compound & symmetry & case & theory & remark & result \\
\hline
rhombohedral SnZnSi$_{2}$O$_{6}$ & R3 & - & HSE06 & - & onset of strong absorption (10 per μm) 4.081 eV; reflectance at 589 nm 9.658 %; refractive index at 589 nm 1.902; extinction coefficient at 589 nm 0.000; refractive index at 193 nm 1.899; extinction coefficient at 193 nm 0.838 \\
tetragonal BaCo$_{6}$As$_{2}$ & P4/mmm & +2.4% biaxial strain parallel to (001) & SevenNet-0 (machine-learned potential) & - & volume 16 Å³ per atom \\
HgO & P3221 & +2% uniaxial strain along [11-20] & TASK & doubtful & hole mass (harmonic mean over directions) 2.018 m_e \\
θ-alumina & C2/m & under uniaxial strain of +3.6% in the [100] direction & mBJ & - & hole mass (harmonic mean over directions) 4.308 m_e \\
triclinic CsGeTaS$_{5}$ & P$\bar{1}$ & biaxially strained by +3.6% in the (001) plane, cell otherwise fixed & PBEsol & doubtful & mean electron mass 0.59 electron masses \\
tetragonal Ba$_{5}$P$_{2}$OSe & P4/mmm & - & MACE-MPA-0 (machine-learned potential) & - & volume 34 Å³ per atom \\
C5H3BrN2O2 & P1 & at 4 GPa & HSE06+D3 & - & volume 10 Å³ per atom \\
perovskite yttrium scandate & - & [001] axis strained by -3%, remaining dimensions unchanged & HSE12s & - & theoretical smallest direct gap 6.885 eV; median energy of the optical transitions 10.96 eV \\